Calculated properties

crystal; case; method; remark; result
gas-phase reaction AlF → Al + F; -; CCSD(T)//PBE0-D3(BJ); not checked against measurements; reaction enthalpy ΔrH at T = 298 K 669.6 kJ/mol
pristine Ru(0001) compared with an amorphous Si3N4 surface carrying 4.3 NH2 and 4.3 NH groups per nm²; "initial uptake of bis(ethylcyclopentadienyl)ruthenium after the inhibitor butanal (100 Pa; a full layer wherever it stays), precursor gas at 10 Pa"; transition-state theory on optB88-vdW//r2SCAN+rVV10 (no better than guessing on published processes); "r2SCAN+rVV10 missed its lab check on sticking probabilities; first steps on ideal surfaces, not a film's selectivity; one patch of a glass that a learned potential made; the slab has a lower form; this approach missed its lab check on selectivity; uptake on Ru(0001) is rough; uptake on Si3N4 is rough"; "log10(R_Ru(0001)/R_Si3N4) for uptake at 150 °C 9.4; log10(R_Ru(0001)/R_Si3N4) for uptake at 250 °C 7.5; log10(R_Ru(0001)/R_Si3N4) for uptake at 350 °C 6.3"